Computed values

gaseous Sc(SH)⁺, doublet, cation of: (sulfanyl)scandium by ωB97X-D3(BJ) => harmonic frequency ω_1 (of 3 modes, lowest first) 430 cm^-1, harmonic frequency ω_2 (of 3 modes, lowest first) 469 cm^-1, harmonic frequency ω_3 (of 3 modes, lowest first) 2702 cm^-1
the reaction SiCl3I* → SiCl3* + I* on Si-terminated hexagonal MoSi2(10-11) by harmonic transition-state theory on rev-vdW-DF2 (remark: this method missed its lab check on barriers; the surface itself rearranges) => base-10 logarithm of the per-site reverse rate constant in s⁻¹ at 300 °C and unit coverages 0.7
RuCp2 adsorbed on amorphous SiO2 with 4.1 OH per nm², adsorbed without dissociation, 0.69/nm² by RPA@PBEsol//r2SCAN+rVV10 (remark: not checked against measurements; one small patch, and a learned potential made the glass; the surface is metastable, as it has a lower form) => adsorption energy, defined as E(adsorbate/surface) − E(surface) − E(free adsorbate) -0.75 eV
C on S's site in free-standing monolayer WS2 (2H) under 2% biaxial tension by r2SCAN+rVV10 + spin-orbit coupling (remark: such values missed their lab check) => charge-state transition level (0/−) referenced to the VBM 1.11 eV, charge-state transition level (0/−) under the CBM 0.32 eV, vacuum-referenced (0/-1) charge transition level -4.68 eV
an O vacancy with added N near the interface of amorphous SiO2 on amorphous InGaZnO4, 3.3 Å into the amorphous InGaZnO4 from interface 1 by r²SCAN (remark: one site in one model; includes a wider rearrangement of the stack; a lower structure may be missing; the passivant doesn't stay bonded at the defect; an unsure charge correction; its depth differs with its charge; not checked against measurements) => energy required to remove the N atom to a free atom, with the Fermi level at the VBM of amorphous InGaZnO$_4$ 4.62 eV, binding energy of N relative to a free N atom (positive if bound), Fermi level at midgap of amorphous InGaZnO$_4$ 3.11 eV
third intermediate in the aqueous cleavage of the Si-Si bond of Si(OH)F2-SiH3 (a cluster model of silicon) by HF2⁻, 3 further explicit waters, etchant at 1 mol/L, associative path; at this point: with the bond broken and a new group on the center by ωB97M-V/SMD//B3LYP-D4 => central Si atomic charge (IAO) 2.08 e, IAO charge on the leaving Si -0.27 e
amorphous indium gallium zinc oxide with an atomic ratio of In:Ga:Zn = 4:1:1, In atom (neighbours O at 2.05, 2.14, 2.15, 2.17 and 2.19 Å; nearest metal In at 3.25 Å; 5.21 Å from the defect) at an O vacancy holding one H (charge 0; as H on metal; the missing O was bonded to 3 In and 1 Ga; nearest metals In at 2.1 Å, In at 2.4 Å, Ga at 2.6 Å, In at 3.0 Å and In at 3.0 Å) by LAK on r2SCAN geometries (remark: a learned potential made the glass; this form is never the stable one in HSE06) => local s spin magnetization inside the PAW sphere 0.002 electrons, spin-up minus spin-down p occupancy of the atom's PAW sphere 0.002 electrons, d contribution to the atomic spin moment inside the PAW sphere 0.001 electrons
the third transition state in the aqueous cleavage of the Si-O bond of Si(OH)3-OSi(OH)3 (a cluster model of SiO2) by HF with HCl, 3 further explicit waters, etchant at 1 mol/L, its parts already together, associative path; at this point: Si-O breaks by B3LYP-D4/C-PCM => silicon–oxygen separation along the bond to the leaving group 2.271 angstrom, abs(ν$_{imag}$) 130 cm^-1
sigma-5 (210)[001] symmetric tilt grain boundary in fcc Ag with Ni impurity, Γ = 1/0.75 atoms/nm² by GGA-PBEsol (remark: only its sign in r2SCAN was checked against measurements) => Δ(2γ_int) per solute atom in the Rice-Wang model, solute at its most stable site on either fracture surface (negative = embrittling) 0.22 eV
gaseous Hf(EtCp), name: (ethylcyclopentadienyl)hafnium by B2GP-PLYP-D3(BJ)//ωB97X-D3(BJ) (remark: not checked against measurements; spin-contaminated; a ground state's spin is unsure) => adiabatic ionization potential 5.78 eV, EA_ad 0.30 eV
free pair of neutral bromine and antimony atoms, lowest state found, referenced to the free atoms by scalar-relativistic Hartree-Fock (remark: not checked against measurements) => pair interaction energy at an interatomic distance of 2.2 Å -0.572 eV, pair interaction energy at an interatomic distance of 2.4 Å -1.357 eV
fluorite-type NiSi$_2$, Mn substituting for Ni by r²SCAN (remark: not checked against measurements) => diagonal component of the isotropic elastic dipole tensor, P$_{11}$ = P$_{22}$ = P$_{33}$ (positive for lattice expansion) -5.1 eV
free pair of neutral hydrogen and chromium atoms, spin-polarized (unrestricted), lowest state found by scalar-relativistic r2SCAN => ⟨S²⟩ value at R = 0.05 Å 8.78, ⟨S²⟩ value at R = 0.07 Å 8.78, ⟨S²⟩ value at R = 0.1 Å 8.77, ⟨S²⟩ value at R = 0.125 Å 8.76, ⟨S²⟩ value at R = 0.15 Å 8.75, ⟨S²⟩ value at R = 0.2 Å 8.75
ZnO (wurtzite), Na content 8.33% and In content 8.33% of cation sites, no applied stress, one SQS realization with cell contents Zn$_{40}$Na$_4$In$_4$O$_{48}$ by r²SCAN (remark: not checked against measurements) => stiffened longitudinal acoustic velocity along c 5.93 km/s
amorphous indium gallium zinc oxide with an atomic ratio of In:Ga:Zn = 2:1:1, In atom (bonded to 4 O; to 5 O without the defect; 2.68 Å from the defect) at an O vacancy holding one H (charge +1; as H on metal; the missing O was bonded to 4 In; nearest metals In at 2.0 Å, In at 2.3 Å, In at 2.5 Å, In at 2.7 Å and In at 3.6 Å) by r²SCAN (remark: such values missed their lab check, which had only other elements; a learned potential made the glass) => nuclear quadrupole interaction constant C_Q(¹¹⁵In) -267 MHz, EFG asymmetry parameter η 0.25
clean Cu(111), (tert-butyl)(dimethylamino)dimethylsilane adsorbed, A = 0.88 nm² per cell by RPBE//r2SCAN+rVV10 (remark: not checked against measurements) => molecular adsorption energy, E(surface + molecule) − E(surface) − E(molecule) 0.47 eV
gaseous Ru(O)H2, name: dihydridooxoruthenium by r2SCAN-D4//ωB97X-D3(BJ) (remark: the singlet is spin-contaminated, so the true gap is probably about twice this) => singlet–triplet electronic energy gap (E$_S$ − E$_T$) 0.28 eV
interfacial P in the Mo(110)/Si$_3$N$_4$(0001) coincidence interface (beta polymorph of Si$_3$N$_4$), area per solute 1.05 nm², supercell with 15:2 surface cells, rotation angle 19.5°, in-plane strains in Si$_3$N$_4$ of 3.6% and 1.5% by RPBE (remark: not checked against measurements; an idealized interface, with no sites tried inside the Si3N4) => min E$_{seg}$ vs. substitutional solute in bulk Mo (E$_{seg}$ < 0: segregation favored) -1.59 eV
an O vacancy in amorphous In-Zn oxide (In:Zn = 2:1), 168-atom sample no. 6, Fermi level at the conduction band minimum, against ½O2 by r²SCAN (remark: a learned potential made the glass; not checked against measurements; the neutral vacancy may ionise in a larger cell) => E$_{form}$ (q = 0, most stable site) 2.45 eV
amorphous In-Ga-Zn oxide (In:Ga:Zn = 10:1:1), O atom (bonded to 3 In; 3.34 Å from the defect) at interstitial H (charge -1; as a hydroxyl; nearest metals In at 2.6 Å, Zn at 2.6 Å, In at 2.7 Å, In at 2.8 Å and Zn at 2.9 Å) by LAK on r2SCAN geometries (remark: such values missed their lab check; a learned potential made the glass; it may ionize in a larger cell; metals trap two of the electrons, and in HSE06 such forms are almost never as stable as charge +1) => NQCC C_Q for ¹⁷O 3.91 MHz
a shorted capacitor of polar (Pca21) HfO2 (111) between N-ended MoN(0001) electrodes, 6 cation planes thick, NiAs-type MoN strained to fit the film, abrupt single-domain model, polarization counted from cubic fluorite, at the interface that the polarization points away from by r2SCAN+rVV10 (remark: not checked against measurements; the electrode is strained by up to 5.9%; an electrode reconstructed) => film–electrode spacing, measured from the outermost cations to the first electrode plane 2.48 angstrom, vertical buckling in the electrode's terminating layer at the interface 0.18 angstrom, Bader charge per unit area of the electrode half nearer the interface -1.80 e/nm², mean Bader charge on the outermost oxygen atoms of the film -1.04 e, Δz$_{max}$ of the film's O beyond its outermost cations 1.18 angstrom
hexagonal La$_2$O$_3$, Y substituting for La, lowest formation energy configuration for each q by r²SCAN (remark: the supercell may bias an open shell's anisotropy; not checked against measurements) => P$_{min}$ (q = -1, E$_F$ at VBM), lowest principal value of the elastic dipole tensor P$_{ij}$ (P > 0 for expansion) -4.4 eV, intermediate principal value of the elastic dipole tensor (positive = expansive) for charge state -1, Fermi level at the VBM -1.9 eV, maximum principal elastic dipole, charge -1, E$_F$ − E$_{VBM}$ = 0 (positive for expansion) -1.6 eV
gas-phase abstraction Ru(C2H5)Cp(CO)2 + OH → Ru(C2H4)Cp(CO)2 + H2O by ωB97X-D3(BJ) => activation entropy at 298 K and 1 bar relative to the separated reactants on the doublet surface -140.1 J/(mol K), zero-point energy correction to the activation enthalpy from separated reactants (doublet pathway) -2.7 kJ mol⁻¹
saturated AlN(10-10) with one Al–NH$_2$ bond per topmost Al and one N–H bond per topmost N, band of the bend of NH bonded to three Al (the lower in wavenumber of 2 such; one mode per cell) at the reacting site before the step N-H* + MoO2Cl2 → N-MoO2Cl* + HCl, in-plane cell area of 0.9 nm² by GGA-PBEsol (remark: not checked against measurements; rough, from few k-points) => I$_{IR}$ per cell (in-plane, x + y) 310 km/mol